First-principles data

formula; symmetry; theory; remark; electronic DOS in a window of about ±0.4 eV centered on the Fermi energy [states/eV per atom]
Pb3HfSn2S9; Cmmm; r²SCAN; doubtful; 0.218